DFT results

Hf(OtBu)4 adsorbed on amorphous HfO2 with 6.7 OH per nm² (coverage 0.42 per nm², intact) was studied in r2SCAN+rVV10 (remark: one small patch, and a learned potential made the glass), where its net Bader charge on the adsorbate equals 0.01 e and its vacuum level shift on adsorption equals -0.29 eV.

Within ωB97M-V/SMD//B3LYP-D4, the aqueous reaction HF + SiF3(N(SiH3)2) → SiF4 + SiH3(NHSiH3) (undissociated molecules at 1 mol/L in pure water, no explicit solvent) (remark: checked against only a few measurements; the continuum hydrates HF too weakly) is found to have a Gibbs energy of reaction at 25 °C of -50.0 kJ/mol and an electronic energy of reaction of -40.1 kJ/mol.

The point defect P_{i} in polar orthorhombic zirconium(IV) oxide was studied in r²SCAN (remark: the guest may have taken a host atom's site; this charge state isn't settled), where its Bader charge of the P atom (defect charge -3) equals -1.34 e.

Interstitial Ru in TiC [Fm-3m] was studied in r²SCAN (remark: not checked against measurements), where its solution energy (against bulk Ru) equals 7.85 eV.

the adsorbate reaction HI* + Cl* ⟶ HCl* + I* on the (110) surface of tungsten was studied in RPBE//rev-vdW-DF2, where its activation barrier from the separately adsorbed reactants equals 0.24 eV.

a coherent epitaxial V layer on clean TiN(100) was studied in r2SCAN+rVV10, where its biaxial misfit strain (positive if stretched) (against its own bcc (100)) equals 0.4 %.

Within HSE06-D3(BJ)//r2SCAN+rVV10, the reaction Zr* + F* + Sn(acac)2(g) → Zr(acac)* + SnF(acac)(g) at a top Zr atom (originally bonded to 6 F) on β-ZrF4 (100) facet (1.54 nm² cell) (remark: not checked against measurements) is found to have a reaction energy of the ligand's uptake of -1.32 eV.

Within r2SCAN on HSE06 geometries, the (Al_{Ga}–Vac_{Ga}) defect complex in wurtzite gallium mononitride (charge -2, spin 1/2, about C1 symmetry, nucleus: N with 4 Ga at 1.95 to 1.97 Å, 2.97 Å from the atom with the most spin) (remark: in a test radical the isotropic part was over 25% off the all-electron value) is found to have an isotropic ¹⁴N hyperfine coupling a of 5.34 MHz and an axial ¹⁴N hyperfine coupling b (A∥ = a + 2b) of 2.09 MHz.

Within RPBE on rescaled r2SCAN geometries, a freestanding 0.45 nm (100) film of nickel disilicide [Fm-3m] (3 atomic layers, both faces Si-terminated) is found to have a density of states at the Fermi level of 0.556 states/(eV atom).

Within ωB97M-V/SMD//B3LYP-D4, the third intermediate in the aqueous cleavage of the Si-N bond of Si(OH)3-NH2 (a cluster model of silicon nitride) by OH⁻ (4 further explicit waters, etchant at 1 mol/L, associative path; at this point: adduct) is found to have a Si-N Wiberg bond order (bond to the leaving group) of 0.35, an intrinsic atomic orbital charge on the central Si of 1.82 e and an intrinsic atomic orbital charge on the leaving N of -0.76 e.

a free-standing (210) film of 6 cation layers cut from brookite (Pbca) TiO2 (indexed on a 9.2 × 5.4 × 5.1 Å cell, bare) was studied in r2SCAN+rVV10 (remark: not checked against measurements; these methods wrongly put other TiO2 phases below rutile), where its energy relative to the bulk rutile (P42/mnm) phase equals 198.0 meV per cation and its energy of the crystal that it was cut from relative to the bulk rutile (P42/mnm) phase equals -15.8 meV per cation.

Within r2SCAN ΔSCF on r2SCAN+rVV10 geometries, a surface Ru atom (bonded to 9 Ru, and to C and Ru of the adsorbate; 0.1 Å above the adsorbate-free surface's top heavy atom; one of 2 alike) beside intact adsorbed (2,4-dimethylpentadienyl)(ethylcyclopentadienyl)ruthenium on clean Ru(0001) surface (coverage 0.99 per nm²) (remark: its lab check passed, but had no case like this; partly dissociated, with a bond stretched by over 18%) is found to have a core-level Ru 3d5/2 binding energy (from the Fermi level, calibrated to one measured line) of 279.78 eV, a core-level Ru 3d5/2 binding-energy shift (relative to the substrate's own line) of -0.21 eV, an initial-state part of the Ru 3d5/2 shift (relative to the substrate's own line) of -0.22 eV and a final-state (screening) part of the Ru 3d5/2 shift (relative to the substrate's own line) of 0.01 eV.

Within r2SCAN-D4//ωB97X-D3(BJ), gaseous C2F5I (name: pentafluoroiodoethane) is found to have an adiabatic ionization energy of 10.01 eV.

Within scalar-relativistic r2SCAN, a free pair of neutral magnesium and lutetium atoms (lowest electronic state found, head-on collision, by centre-of-mass energy) (remark: not checked against measurements) is found to have a distance of closest approach (at 1 eV) of 2.371 Å, a distance of closest approach (at 3 eV) of 2.041 Å, a distance of closest approach (at 10 eV) of 1.646 Å, a distance of closest approach (at 30 eV) of 1.325 Å, a distance of closest approach (at 100 eV) of 1.011 Å and a distance of closest approach (at 300 eV) of 0.752 Å.

Within PBE0-D3(BJ)/SMD//B3LYP-D4, OH⁻-mediated Sn–O bond scission in the SnO2 model cluster Sn(OH)3-OSn(OH)3 in water (3 further explicit waters, etchant at 1 mol/L, hydrolysis) (remark: this method missed its lab check; includes the metal's uptake of water; the metal may hold too few waters; forms with a further bridge, which can be much lower, were left out) is found to have a Gibbs energy of the reactant complex relative to the separated reactants (25 °C) of -110.9 kJ/mol, a Gibbs energy of the transition state relative to the separated reactants (Sn-O breaks, 25 °C) of -72.0 kJ/mol and a Gibbs energy of the product complex relative to the separated reactants (25 °C) of -81.5 kJ/mol.

Within r²SCAN, a Ga atom (bonded to 5 O at 1.84 to 2.11 Å) in amorphous 2:2:1 indium-gallium-zinc oxide (defect-free, quenched sample 5) (remark: such values missed their lab check; a learned potential made the glass; the sign means little, as η is near 1) is found to have a quadrupole coupling C_Q of ⁷¹Ga of 27.4 MHz and a field-gradient asymmetry η of 0.98.

vacant O site in amorphous In–Ga–Zn oxide (In:Ga:Zn = 2:3:1) (mean over 4 sites with 2 In + 2 Ga around the O site) was studied in HSE06 (remark: a learned potential made the glass; not checked against measurements; the RPA puts such levels lower in energy; some of its traps are shallow in r2SCAN, and may ionise in a larger cell), where its transition level below conduction band (+2/0) equals -0.40 eV, its transition level below conduction band (+2/0, after any downhill hop at each charge) equals -0.34 eV and its transition level below conduction band (+2/0, with both charges kept at one site) equals 0.17 eV.

Within r²SCAN, a Zn atom (bonded to 4 O; 3.88 Å from the defect) (the lower in coupling of 2 such) at an O vacancy holding one H (charge -1; as H on metal; the missing O was bonded to 1 In and 3 Ga; nearest metals Ga at 2.0 Å, Ga at 2.2 Å, Ga at 2.5 Å, In at 2.5 Å and In at 2.9 Å) in amorphous form of InGaZnO4 (remark: such values missed their lab check; a learned potential made the glass; metals trap two of the electrons, and in HSE06 such forms are almost never as stable as charge +1) is found to have a quadrupole coupling C_Q of ⁶⁷Zn of -10.6 MHz and a field-gradient asymmetry η of 0.56.

Within r2SCAN+rVV10, the reaction Si-O + H2O → Si-OH + H-O of one molecule with one Si-O bond in SiOCN glass (H atomic fraction 11%, model stoichiometry Si40O40N18C10H14) (at one 1.67 Å bond picked for a low product, with the attacked Si bonded to 3 O and 1 C, and the leaving O to 2 Si at an angle of 172° to the bond, with the molecule beside it, before it reacts) (remark: the glass is a bond-switching model) is found to have a Bader charge of the attacked Si of 3.09 e, a Bader charge of the leaving O of -1.63 e, a Bader charge of the molecule's O of -1.23 e and a Bader charge of the transferred H of 0.62 e.

The reaction iPrOH → OiPr* + H* (by O-H scission, opening one of the surface's Si-O bonds; iPrOH = isopropanol) on amorphous SiO2 with 4.1×10¹⁴ OH/cm² (1.45 nm² cell) was studied in optB88-vdW//r2SCAN+rVV10 (remark: not checked against measurements; one patch of a glass that a learned potential made; the slab has a lower form), where its reaction energy (from the separated reactants to the adsorbed products) equals -0.91 eV.

Within HSE06, GaPt2 [Pmma] (r2SCAN structure, axes b < c < a) is found to have a mean Fermi velocity of 4.72 ×10⁵ m/s.

Within ωB97M(2)//PBE0-D3(BJ), the gas-phase reaction Ti(OEt)4 + H2O → Ti(OH)(OEt)3 + EtOH (remark: not checked against measurements) is found to have a reaction enthalpy at 298 K of 11.9 kJ/mol.

Within r²SCAN, an O atom (bonded to 2 In and 2 Zn; 3.21 Å from the defect) at an O vacancy holding one H (charge +1; as H on metal; the missing O was bonded to 4 Zn; nearest metals Zn at 1.7 Å, Zn at 2.0 Å, Zn at 2.4 Å, Zn at 2.6 Å and Zn at 3.4 Å) in amorphous In-Zn-O with In:Zn = 1:3 (remark: such values missed their lab check; a learned potential made the glass; includes a lasting rearrangement of the glass) is found to have a quadrupole coupling C_Q of ¹⁷O of 1.97 MHz and a field-gradient asymmetry η of 0.62.

Within HSE06 on r2SCAN+rVV10 geometries, Y_Hf–V_O pair at the 180° (100) DW in polar o-phase HfO2 (Pca2_1) (with the tetragonal pattern reversed and the polar layers in register, charge +1, defect at (0, 0, 0) and (0.25, -0.25, -0.25) of the non-polar parent's cell, 3-fold O site, one defect per 51 Å² of wall, wall moving with oxygen crossing the cation plane) (remark: not checked against measurements) is found to have a barrier for the same area of wall without the defect of 0.097 eV.